Calculated properties

Formula & Space group & Theory & Result \\
\hline
In$_{12}$AgMg$_3$ & No. 123 & r2SCAN meta-GGA & 4d-projected local density of states at the Fermi level per eV per silver atom 0.048; 5s-projected local density of states at the Fermi level per eV per indium atom 0.14; 5p-projected local density of states at the Fermi level per eV per indium atom 0.32 \\
Cd$_2$BaGe$_2$ & No. 139 & r2SCAN meta-GGA & 5d-projected local density of states at the Fermi level per eV per barium atom 0.21; 4d-projected local density of states at the Fermi level per eV per cadmium atom 0.007; 4s-projected local density of states at the Fermi level per eV per germanium atom 0.028; 4p-projected local density of states at the Fermi level per eV per germanium atom 0.19 \\
CaAu4In & Cmmm & r2SCAN meta-GGA & 3d-projected local density of states at the Fermi level per eV per calcium atom 0.35; 5d-projected local density of states at the Fermi level per eV per gold atom 0.057; 5s-projected local density of states at the Fermi level per eV per indium atom 0.16; 5p-projected local density of states at the Fermi level per eV per indium atom 0.32 \\
AlB2-type lutetium diboride & - & r2SCAN meta-GGA & 5d-projected local density of states at the Fermi level per eV per lutetium atom 0.50; 4f-projected local density of states at the Fermi level per eV per lutetium atom 0.011; 2p-projected local density of states at the Fermi level per eV per boron atom 0.13 \\